Calculated properties

Within PBEsol ΔSCF on r2SCAN geometries, the P-C pair (P_Si–C_N) in β-Si3N4 (P63/m) (charge 0, on the N site with 3 Si at 1.73 to 1.74 Å, atom: P with 1 C at 1.66 Å and 3 N at 1.69 Å, part of the defect) (remark: such values missed their lab check, which had only other elements) is found to have a ΔE_B(P 2p) relative to P_Si (q = +1) of -1.53 eV.
Within DFT (r2SCAN), a Mg atom occupying a Zn lattice site in wurtzite ZnO (global-minimum configuration found for each charge state) (remark: not checked against measurements) is found to have a lowest principal value of the force dipole tensor at defect charge q = 0 (positive when it dilates the crystal) of -0.3 eV, an intermediate principal elastic dipole component, charge 0 (sign convention: positive = expansive) of 0.1 eV and a largest principal value of the elastic dipole tensor in charge state 0 (positive for lattice expansion) of 0.1 eV.
Within r2SCAN-D4//ωB97X-D3(BJ), the gas-phase dissociative electron attachment e⁻ + InMe(Me-amd) → InMe⁻ + Me-amd (Me-amd: N,N'-dimethylacetamidinato) (remark: not checked against measurements) is found to have a thermochemical reaction threshold ΔE(0 K) of 1.67 eV.
the gas-phase reaction SiH3(NEt2) + NH3 → SiH2(NH2)(NEt2) + H2 was studied in CCSD(T)//PBE0-D3(BJ) (remark: not checked against measurements; the barrier from the reactants' complex may be much higher), where its single-step enthalpy barrier at 298 K from separated reactants equals 149.4 kJ/mol.
The Hf self-interstitial in monoclinic HfO2 (charge +3, spin 1/2, about C1 symmetry, nucleus: O with 4 Hf at 2.04 to 2.22 Å, 2.04 Å from the atom with the most spin) was studied in hybrid DFT (HSE06), where its isotropic part of the ¹⁷O hyperfine tensor equals -0.39 MHz, its electron–nuclear dipolar coupling constant T for ¹⁷O (A∥ = A_iso + 2T) equals -3.95 MHz, its N↑ − N↓ in the atom's Voronoi cell equals 0.032 electrons and its PAW-sphere p spin population of the atom equals 0.010 electrons.
Within r2SCAN-D4//ωB97X-D3(BJ), the gas-phase ion-pair formation e⁻ + i-C3F7I → i-C3F7⁺ + I⁻ + e⁻ (parent molecule: heptafluoro-2-iodopropane) (remark: not checked against measurements) is found to have a thermochemical reaction threshold ΔE(0 K) of 9.00 eV.
Within HISS, the vacancy-S pair (V_O–S_O) in alpha-quartz SiO2 (P3221) (net spin moment: 1 μB for charge -1, 0 μB for charge -2, metastable defect configuration for charge -1) (remark: the same atoms are lower as another defect; it has rearranged away from the named sites; one vibration describes it poorly; the carrier changes its orbital on the way; such barriers missed their lab check, and real ones can be far lower) is found to have a height of the crossing point above the initial-state minimum in the configuration coordinate diagram, electron capture at q = -1 of 0.61 eV, a Marcus barrier for electron capture in charge state -1 of 0.25 eV and a Marcus barrier for hole capture in charge state -2 of 2.22 eV.
IrF6* → IrF5* + F* on Al/Ir-terminated IrAl(110) was studied in harmonic transition-state theory on RPBE//rev-vdW-DF2 (remark: the surface itself rearranges; it probably has a faster way to split), where its log₁₀ of the forward rate constant k_f (s⁻¹) at 200 °C equals 12.8, its log₁₀ of the forward rate constant k_f (s⁻¹) at 300 °C equals 12.8, its log₁₀ of the forward rate constant k_f (s⁻¹) at 400 °C equals 12.8, its log10 of the backward rate constant in site⁻¹ s⁻¹ at 300 °C and unit coverages equals -8.3 and its log10 of the reactive sticking coefficient at 300 °C equals 0.0.
A surface O atom (bonded to 3 Al; accepting an H bond from O; 2.9 Å below the adsorbate-free surface's top heavy atom) beside intact adsorbed GaCl3 on amorphous Al2O3 with 7.2 OH per nm² (coverage 0.90 per nm²) was studied in r2SCAN+rVV10 (remark: one small patch, and a learned potential made the glass; the surface is metastable, as it has a lower form; a bond of the surface opens), where its length of the shortest oxygen–aluminum bond equals 1.78 Å, its longest O–Al bond length equals 1.93 Å and its H···A distance as acceptor A in O–H···A equals 1.68 Å.
Within DFT (r2SCAN), O on F's site next to O on F's site in CaF2 (Fm-3m) (charge 0) (remark: such values missed their lab check, which had only other elements) is found to have a Ca 2p binding-energy shift from the defect-free crystal in the initial-state approximation (average of 2 atoms 2.1 Å from the defect center) of -0.70 eV, a F 1s binding-energy shift from the defect-free crystal in the initial-state approximation (average of 8 atoms 3.1 Å from the defect center) of -0.01 eV, a Ca 2p binding-energy shift from the defect-free crystal in the initial-state approximation (average of 2 atoms 3.2 Å from the defect center) of 0.15 eV, a Ca 2p binding-energy shift from the defect-free crystal in the initial-state approximation (average of 2 atoms 3.3 Å from the defect center) of 0.15 eV and a F 1s binding-energy shift from the defect-free crystal in the initial-state approximation (average of 2 atoms 3.9 Å from the defect center) of 0.18 eV.
MoSi2 (I4/mmm) (structure type C11b, tensile axis [001], superposed hydrostatic tension held at 2 GPa, other stresses relaxed, hydrostatic state taken as zero stress and strain) was studied in DFT (r2SCAN) (remark: not checked against measurements; in r2SCAN an instability sets in before the peak), where its theoretical tensile strength, taken at the first true-stress peak equals 36.1 GPa and its engineering tensile strain at peak stress equals 17.5 %.
the gas-phase dissociative electron attachment e⁻ + ZnMe(OtBu) → ZnMe + OtBu⁻ was studied in B2GP-PLYP-D3(BJ)//ωB97X-D3(BJ) (remark: not checked against measurements), where its thermochemical reaction threshold ΔE(0 K) equals 2.08 eV.
An In atom (bonded to 5 O; 3.52 Å from the defect) at an O vacancy holding one H (charge -1; as H on metal; the missing O was bonded to 3 In; nearest metals In at 1.5 Å, In at 2.2 Å, Ga at 2.5 Å, In at 2.7 Å and In at 3.5 Å) in amorphous In-Ga-Zn-O (In:Ga:Zn = 3:1:2) was studied in DFT (r2SCAN) (remark: such values missed their lab check, which had only other elements; a learned potential made the glass; it may ionize in a larger cell; metals trap two of the electrons, and in HSE06 such forms are almost never as stable as charge +1; includes a lasting rearrangement of the glass), where its indium-115 quadrupolar coupling C_Q equals -171 MHz and its quadrupolar asymmetry equals 0.89.
the Na + Br system (two neutral atoms in free space) (lowest state found, V(r)/(Z_1Z_2e²/4πε_0r)) was studied in scalar-relativistic r2SCAN (remark: not checked against measurements), where its screening function χ at an internuclear separation of 0.2 Å equals 0.267, its screening function χ at an internuclear separation of 0.25 Å equals 0.211, its screening function χ at an internuclear separation of 0.3 Å equals 0.166, its screening function χ at an internuclear separation of 0.35 Å equals 0.131, its screening function χ at an internuclear separation of 0.4 Å equals 0.105 and its screening function χ at an internuclear separation of 0.45 Å equals 0.0862.
Within ωB97M-V//ωB97X-D3(BJ), cleavage of the SiO–I bond in gas-phase SiOI (remark: not checked against measurements) is found to have a 0 K bond dissociation energy of 0.35 eV.
The etch reaction 1/2 Y2O3(s) + 3 Hacac(g) → Y(acac)3(g) + 1.5 H2O(g) of bulk Y2O3 (Ia-3) was studied in ωB97M-V//r2SCAN+rVV10 (remark: only r2SCAN+rVV10 has a lab check's verdict), where its ΔE_overall per atom removed equals -0.39 eV.
polar orthorhombic (Pca21) Hf0.5Zr0.5O2 with Ce on 3.12% of the cation sites (stress-free, one quasi-random Zr16Hf15CeO64 cell, uniform polarization reversal through the tetragonal structure) was studied in DFT (r2SCAN) (remark: the same calculation in r2SCAN+rVV10 missed its lab check; real films switch at far lower fields), where its homogeneous-switching coercive field from the path's steepest slope, forward equals 12.9 MV/cm and its intrinsic coercive field from the maximum slope of the switching path, backward equals 13.1 MV/cm.
Within rev-vdW-DF2//r2SCAN+rVV10, the reaction H(g) → H(surface) on initially bare Ni(111), after adsorbing 19.2 H per nm² (0.62 nm² cell) (remark: r2SCAN+rVV10 missed its lab check; its electronic state is in doubt) is found to have a mean reaction energy between zero coverage and this coverage of -2.94 eV.
Within RPBE on r2SCAN geometries, an Al atom occupying a Si lattice site in Ti5Si3 (P63/mcm) (element-rich limits at μ_i = μ_i(pure element) or where a vacancy formation energy reaches zero, other compounds neglected) (remark: not checked against measurements) is found to have an E_sol(Al), Ti-rich, μ_Al = E_bulk(Al) of -0.71 eV and an E_sol(Al), Si-rich, μ_Al = E_bulk(Al) of 1.29 eV.
the reaction Mo((CH3)3CN)2(NH)* → Mo((CH3)3CN)(NH)* + (CH3)3CN* on Mo/N-terminated β-Mo2N(001) was studied in r2SCAN+rVV10//rev-vdW-DF2 (remark: this method puts whole depositions too far uphill; the program warned about an electronic state), where its reaction energy relative to isolated adsorbed species, without coadsorbate interactions equals 0.09 eV.
Within DFT (PBEsol), polar Pca2₁ ZrO2 with cation-site fractions of 3.12% Sc and 3.12% Nb (unstressed, a single quasi-random Zr30ScNbO64 supercell, uniform P reversal in which polar and spacer layers trade places) (remark: not checked against measurements; another path to the same state is lower) is found to have an energy barrier to polarisation reversal, ΔE_b of 100.1 meV per formula unit.
Within HISS + transition-state theory with r2SCAN prefactors, an O vacancy in amorphous In-Ga-Zn oxide (In:Ga:Zn = 1:2:1) (171-atom sample no. 5) (remark: a learned potential made the glass; not checked against measurements; corrected for the glass's own relaxation) is found to have a log10 of the defect diffusivity in cm²/s, charge +2, 100 °C of -25.0, a log10 of the defect diffusivity in cm²/s, charge +2, 200 °C of -19.9, a log10 of the defect diffusivity in cm²/s, charge +2, 300 °C of -16.6 and a log10 of the defect diffusivity in cm²/s, charge +2, 400 °C of -14.2.
Within ωB97X-D3(BJ), gaseous GeCl3(O2CH) (name: trichloro(formato)germane) is found to have a charge on the Ge atom from Hirshfeld population analysis (HPA) of 0.50 e, a Hirshfeld atomic charge of each Cl of -0.11 e and a Hirshfeld charge on the formato ligand of -0.21 e.
Al-terminated θ-CuAl2(001) with one Cu atom 1.0 Å below the surface replaced by W was studied in RPBE on rescaled rev-vdW-DF2 geometries (remark: the same calculation in rev-vdW-DF2 missed its lab check on pure metals), where its energy to replace one copper atom with tungsten using the elemental solids as reservoirs equals 1.25 eV and its impurity segregation energy, E(this site) − E(same site type 3.5 Å deep) equals -0.56 eV.
a slab model of the orthorhombic Pca21 Hf0.5Zr0.5O2 (011) surface (free-standing, 8 cation layers) (polar axis along c, alternating Hf and Zr planes, 3 HF adsorbed per 37 Å² surface cell on each side) was studied in one-shot HSE06 on r2SCAN+rVV10 orbitals and geometries (remark: not checked against measurements; sensitive to the arrangement of H; the k-mesh can miss a band edge), where its depth of the bulk conduction band minimum below the vacuum level of the positive polar face equals 1.82 eV and its electron affinity (EA) based on the bulk conduction band edge, on the face with negative polarisation charge equals 3.40 eV.
the protonolysis reaction SiCl4(g) + HI(g) → SiCl3I(g) + HCl(g) was studied in transition-state theory with Eckart tunneling on r2SCAN-D4//ωB97X-D3(BJ) (remark: the same calculation in ωB97M-V missed its lab check on rates), where its log10(k_∞/cm³ molecule⁻¹ s⁻¹) at 100 °C equals -35.8, its log10(k_∞/cm³ molecule⁻¹ s⁻¹) at 200 °C equals -30.9, its log10(k_∞/cm³ molecule⁻¹ s⁻¹) at 300 °C equals -27.7 and its log10(k_∞/cm³ molecule⁻¹ s⁻¹) at 400 °C equals -25.4.
Within LAK on r2SCAN geometries, an O atom (bonded to 2 In and 1 Zn; 2.28 Å from the defect) at an O vacancy holding two H (charge +2; as one H on metal and a hydroxyl; the missing O was bonded to 2 In and 1 Ga; nearest metals Ga at 1.9 Å, In at 2.0 Å, In at 2.3 Å, Ga at 3.3 Å and Zn at 3.6 Å) in a-InGaZnO4 (cooling rate 3 K/ps) (remark: such values missed their lab check; a learned potential made the glass) is found to have a ¹⁷O QCC (C_Q) of 3.76 MHz.
dissociation of adsorbed SiH3OC(CH3)(CHC(CH3)(O)) into adsorbed SiH2OC(CH3)(CHC(CH3)(O)) and an adsorbed H atom on the Co/Si-terminated (110) surface of CoSi2 was studied in harmonic transition-state theory on RPBE//rev-vdW-DF2 (remark: it probably has a faster way to split), where its log10 of the backward rate constant in site⁻¹ s⁻¹ at 300 °C and unit coverages equals 4.6 and its log10 of the reactive sticking coefficient at 300 °C equals -8.6.
H interstitial in 3:2:1 (In:Ga:Zn) amorphous In-Ga-Zn oxide (sample #3 (174 atoms), Fermi level at the CBM, relative to ½H2) was studied in hybrid DFT (HSE06) (remark: a learned potential made the glass; not checked against measurements; includes a lasting rearrangement of the glass), where its energy of formation at the most favourable site as a hydroxyl group with two neighbouring trapped electrons (charge -1) equals 0.63 eV.
Within HISS, V_N near the Si3N4/Al0.25Ga0.75N interface on the polar faces of Al0.25Ga0.75N (Si3N4/Al0.25Ga0.75N interface #2 (N-polar, (000-1)), 2.3 Å on the amorphous Si3N4 side, bonded to 3 Si) (remark: one site in one model; a metastable level in HSE06; a nearby site is lower; a lower state of another sort isn't counted; the defect moves or rebonds away from this site; the same calculation in HSE06 missed its lab check) is found to have an E(+1/0) − E_V, with E_V of Al0.25Ga0.75N of 3.46 eV.
The N-Te pair (N_i–Te_Si) in diamond cubic Si (charge +1, Cs symmetry, local vibrational mode: the 3rd highest of 3, mostly of atoms other than the defect's N) was studied in PBEsol at r2SCAN's lattice, where its harmonic mode frequency ω (64-site supercell, Brillouin zone sampled at one point) equals 580 cm⁻¹.
polar orthorhombic (Pca21) HfO2 with Ga on 18.8% of the cation sites and compensating vacancies on 4.69% of the O sites (stress-free, one quasi-random Hf26Ga6O61 cell, uniform polarization reversal with oxygen crossing the cation planes, through Pbcm) was studied in r2SCAN+rVV10, where its mean anion–cation relative displacement equals 0.883 Å and its effective charge of an anion over its travel equals -2.02 e.